First-principles data

At the AM05 level, Pd2BiTe3 in P-3m1 shows a density of states N(E) averaged over approximately E_F ± 0.4 eV of 0.497 states/eV per atom.
At the DFT (LDA) level, the (100) surface of Pb4AsI5 in C2/m (film thickness 9.6 Å) shows an ionization potential (IP) of 4.89 eV.
According to MEAM (force field), V2Pd3 in I4/mmm has a second-order elastic constant C44 of 102.8 GPa, a VRH Poisson's ratio of 0.372, a polycrystalline longitudinal sound velocity of 5.518 km s⁻¹, a polycrystalline shear wave velocity of 2.492 km s⁻¹ and an elastic Debye temperature θ_D of 343.5 K.
According to hybrid DFT (HSE06), germanium incorporated on the aluminum sublattice in V3W2Al in P4/mmm (1 out of 4) (remark: doubtful: the average over energy may be far from the value at the Fermi level itself, and can even change the other way) has a density of states N(E) averaged over approximately E_F ± 0.4 eV of 0.521 states/eV per atom.
At the vdW-DF3-opt1 level, a (100)-oriented film of RuRh4Pt4 (thickness t ≈ 8 Å (ordered-cell indices), Pd substitution at the outermost Pt sites) shows a density of states N(E) averaged over approximately E_F ± 0.2 eV of 1.534 states/eV per atom.
According to DFT-PBEsol, the (110) surface of VAgAl2 in P4/mmm (film thickness 5.8 Å) has a magnetization M of 0.15 μB per atom.
At the SG4 level, neutral interstitial zirconium in Zr2Sn3Se10 in C2/m (pure-element reservoirs, 30-atom supercell) (remark: doubtful: it includes the strain energy of another functional's geometry) shows an energy of formation of -2.81 eV.
At the HISS level, the (11-20) surface of ZrTa3Al2C2 in P3m1 (film thickness 6.2 Å) shows a computed band gap of 0.00 eV.